Formula	Theory	Remark	log10 of the desorption rate constant in s⁻¹ at 200 °C	log10 of the desorption rate constant in s⁻¹ at 300 °C	log10 of the desorption rate constant in s⁻¹ at 400 °C
Mo((CH3)3CN)2(N(CH3)2)2 adsorbed on Si-terminated tetragonal MoSi2(112)	detailed balance with unit sticking on r2SCAN+rVV10//rev-vdW-DF2	the same calculation in rev-vdW-DF2 missed its lab check on binding energies	-12.7	-6.5	-2.1
cyclo[CH₂CH₂CH₂CH₂CH₂CH₂]* on Mo(110)	detailed balance with unit sticking on r2SCAN+rVV10//rev-vdW-DF2	the same calculation in rev-vdW-DF2 missed its lab check on binding energies	7.3	8.6	9.5
AlHCl₂ adsorbed on the Ru(0001) surface	detailed balance with unit sticking on optB88-vdW//rev-vdW-DF2	the same calculation in rev-vdW-DF2 missed its lab check on binding energies	-12.9	-7.8	-4.2